amorphous In-Ga-Zn oxide (In:Ga:Zn = 1:1:2), Ga atom (bonded to 4 O at 1.81 to 1.90 Å), defect-free, quenched sample 8
functional: HSE06 on r2SCAN geometries
remark: such values missed their lab check; a learned potential made the glass
quadrupole interaction constant C_Q of the ⁷¹Ga nucleus: -19.9 MHz

lanthanum-doped P6₃mc ZnO with 1.39% substitution on the zinc sublattice (5.9×10²⁰ dopant atoms/cm³), periodic array of neutral dopants, at the undoped r2SCAN lattice, no spin-orbit coupling
functional: TASK on r2SCAN geometries
remark: not checked against measurements
dopant-induced VB edge shift (host-core reference): -0.004 eV
band-unfolding weight of the VBM state: 95 %
VBM weight on La: 0.0 %
CBM energy of the doped crystal relative to the pristine CBM, after alignment at the host cores: 0.006 eV
spectral weight retained by the conduction band edge: 97 %
fraction of the conduction band edge state on lanthanum: 0.6 %